When an O atom (bonded to 2 Ga and 1 Zn at 1.82 to 1.98 Å) (the higher in coupling of 2 such) in amorphous Ga-Zn-O with Ga:Zn = 2:1 (quenched sample no. 3, free of defects) is calculated with HSE06 on r2SCAN geometries (remark: such values missed their lab check; a learned potential made the glass), the ¹⁷O quadrupole coupling constant (C_Q) is 5.55 MHz.
We ran LAK on r2SCAN geometries on an O atom (bonded to 2 In and 2 Zn; 2.50 Å from the defect) at an O vacancy (charge 0; the missing O was bonded to 2 In and 2 Zn; nearest metals In at 1.5 Å, Zn at 1.8 Å, Zn at 2.2 Å, Ga at 3.0 Å and In at 3.1 Å) in amorphous multicomponent oxide with In, Ga and Zn cations in a mole ratio of 1:1:4 (remark: such values missed their lab check; a learned potential made the glass) and found that its ¹⁷O quadrupole coupling constant (C_Q) is -2.46 MHz.
We ran r²SCAN on an O atom (bonded to 4 In; 3.25 Å from the defect) at an O vacancy (charge 0; the missing O was bonded to 4 In; nearest metals In at 1.9 Å, In at 1.9 Å, In at 2.3 Å, In at 2.4 Å and In at 3.8 Å) in amorphous In-Zn-O with In:Zn = 5:1 (remark: such values missed their lab check; a learned potential made the glass; it may ionize in a larger cell) and found that its ¹⁷O quadrupole coupling constant (C_Q) is 2.45 MHz and its ηQ is 0.40.
We ran HSE06 on r2SCAN geometries on an O atom (neighbours Ga at 1.81 Å (which has 4 O), Zn at 1.91 Å (4 O), Zn at 1.93 Å (4 O); 3.2 Å from the defect) at an O vacancy holding one H (charge +1; as H on metal; the missing O was bonded to 2 Ga and 1 Zn; nearest metals Ga at 1.8 Å, Ga at 1.9 Å, Zn at 2.6 Å, Zn at 2.9 Å and Ga at 3.3 Å) in amorphous Ga-Zn oxide (Ga:Zn = 1:1) (remark: such values missed their lab check; a learned potential made the glass) and found that its ¹⁷O quadrupole coupling constant (C_Q) is 5.42 MHz and its ηQ is 0.27.